Calculations on the Au_Si–H_i pair in Si (charge 0, Cs symmetry, local vibrational mode: the highest of 2, mainly a stretch of Au-H) with RPBE at r²SCAN's lattice (remark: the ground state's spin is unsure) yield a vibrational wavenumber in the harmonic approximation using a cell with 64 sites and a single k point of 1481 cm^-1.
Calculations on the C_i–C_i pair in cubic C (Fd-3m, cubic) (charge -1, spin 1/2, about C1 symmetry, nucleus: C with 3 C at 1.28 to 1.41 Å, part of the defect, 2.36 Å from the atom with the most spin) with r²SCAN on HSE06 geometries (remark: in a test radical the isotropic part was over 25% off the all-electron value) yield a carbon-13 contact hyperfine coupling of 2.08 MHz and an axial component b of the carbon-13 hyperfine tensor (A∥ = a + 2b) of 0.71 MHz.
With HSE06 (partly with r²SCAN force constants) + T-matrix and Boltzmann transport, we obtain for the Sn_Ga defect in GaAs (charge state +1, free-carrier scattering neglected, defect concentration 1 × 10²⁰ cm⁻³) (remark: the same calculation in r2SCAN missed its lab check on dopants that give free carriers) an average phonon-defect relaxation rate 1/τ at 0.5 THz, mass mismatch only of 0.0054 ns⁻¹, an average phonon-defect relaxation rate 1/τ at 1 THz, mass mismatch only of 0.12 ns⁻¹, an average phonon-defect relaxation rate 1/τ at 1.5 THz, mass mismatch only of 1.2 ns⁻¹, an average phonon-defect relaxation rate 1/τ at 2 THz, mass mismatch only of 13 ns⁻¹, an average phonon-defect relaxation rate 1/τ at 3 THz, mass mismatch only of 10 ns⁻¹ and an average phonon-defect relaxation rate 1/τ at 4 THz, mass mismatch only of 2.1 ns⁻¹.
Calculations on HBr adsorbed on Si-terminated C54-TiSi2(111) with rev-vdW-DF2 yield a zero-point energy change on adsorption (ΔZPE) of 0.02 eV, a total net Bader charge summed over the adsorbate atoms of -0.09 e, a ΔΦ upon adsorption (1 adsorbate per 1.36 nm²) of 0.23 eV and a highest adsorbate normal-mode frequency (harmonic approximation) of 2121 cm^-1.
With ωB97M-V//ωB97X-D3(BJ), we obtain for the reactant complex of the gas-phase ligand exchange GaF3 + AlH(CH3)2 → GaHF2 + Al(CH3)2F (singlet) (remark: not checked against measurements) an enthalpy relative to the separated reactants at 298 K of -192.9 kJ mol⁻¹.
With RPBE on rescaled r²SCAN geometries, we obtain for the F_Cu-N_i pair in cubic Cu (Fm-3m, cubic) (supercell size: 108 sites) (remark: not checked against measurements; only an order of magnitude, with no vibrational entropy) a log₁₀ K_pair at 100 °C (dilute-limit equilibrium ratio of pair concentration to the product of isolated-solute concentrations, all per host atom) of 3.7 and a log₁₀ K_pair at 400 °C (dilute-limit equilibrium ratio of pair concentration to the product of isolated-solute concentrations, all per host atom) of 2.2.
Calculations on [010](001) slip in orthorhombic IrSi (Pnma, orthorhombic) (interplanar spacing at the slip plane 0.80 Å, lattice parameters b < a < c) with LDA on r²SCAN geometries (remark: not checked against measurements) yield an unstable stacking fault energy γ_usf with relaxation only normal to the slip plane of 2773 mJ/m².
Calculations on interstitial-type H defect near the boundary of non-crystalline Al2O3 on non-crystalline InGaZnO4 (z = 4.5 Å into a-InGaZnO4 (z = 0 at interface 1), nearest bonded atoms 1 O at q = +1 and 1 Ga at q = -1) with TASK (remark: one site in one model; the H stays a proton, with its electrons on the stack's own atoms; its depth differs with its charge; the same calculation in HSE06 missed its lab check) yield a defect effective U parameter centered on charge state 0 of -2.13 eV.